Calculated properties

compound; case; functional; remark; average distance from Ge to its nearest neighbors [Å]; Ge off-center displacement [Å]; mean nearest-neighbour distance at the substitution site in the pristine host [Å]
bulk AlAs (F-43m) in which 3.12% of the arsenic sites are occupied by germanium (impurity density 6.8×10²⁰ cm⁻³); periodic array of neutral dopants, at the undoped r2SCAN lattice, site symmetry -43m; r2SCAN; not checked against measurements; 2.442; 0.00; 2.459